Simulation summary

Cu4SiGeS4Te2 [Cm] by r2SCAN -> density ρ 4.986 g/cm³, ⟨dNN⟩ 2.281 Å, a 6.781 Å, cell length b 11.35 Å, unit-cell edge length c 6.781 Å, conventional unit cell angle β 109.6 deg
MgBe2S3 [Cc] by r2SCAN -> density ρ 2.272 g/cm³, ⟨dNN⟩ 2.160 Å, a 6.265 Å, cell length b 10.98 Å, unit-cell edge length c 6.204 Å, conventional unit cell angle β 108.3 deg
orthorhombic intermetallic Au₂AgBi₃In₂ [C222] by PBEsol -> density ρ 11.97 g/cm³, ⟨dNN⟩ 3.087 Å, a 6.534 Å, cell length b 6.726 Å, unit-cell edge length c 8.574 Å, Bi-site bond length averaged over the 12 nearest neighbours 3.256 Å
tetragonal Cd₄SSe₂Te [I4̄2m] by r2SCAN -> density ρ 5.420 g/cm³, ⟨dNN⟩ 2.616 Å, a 6.178 Å, unit-cell edge length c 12.32 Å, Cd-site bond length averaged over the 4 nearest neighbours 2.675 Å
monoclinic lanthanum gallium tin germanide (La₄Ga₂Sn₃Ge₃) [C2] by r2SCAN -> density ρ 6.666 g/cm³, ⟨dNN⟩ 2.812 Å, a 6.207 Å, cell length b 16.41 Å, unit-cell edge length c 6.206 Å, conventional unit cell angle β 90.50 deg
monoclinic CaPN [P2₁/m] by PBEsol -> density ρ 2.894 g/cm³, ⟨dNN⟩ 1.868 Å, a 5.036 Å, cell length b 3.649 Å, unit-cell edge length c 5.411 Å, conventional unit cell angle β 101.0 deg
Al6As5N [P31m] by r2SCAN -> density ρ 3.786 g/cm³, ⟨dNN⟩ 2.223 Å, a 6.658 Å, unit-cell edge length c 6.289 Å, mean interatomic distance between nitrogen and its 4 nearest neighbouring atoms 1.959 Å, mean interatomic distance between arsenic and its 4 nearest neighbouring atoms 2.452 Å
monoclinic scandium indium aluminum arsenide (Sc₂InAl₃As₆) [Pm] by r2SCAN -> density ρ 5.127 g/cm³, ⟨dNN⟩ 2.644 Å, a 6.638 Å, cell length b 3.801 Å, unit-cell edge length c 9.439 Å, conventional unit cell angle β 90.47 deg